{"formula": "AuLuSSe", "sg": "R3m", "xc": "SevenNet-l3i5 (machine-learned potential)", "elastic constant C44 [GPa]": 1.65}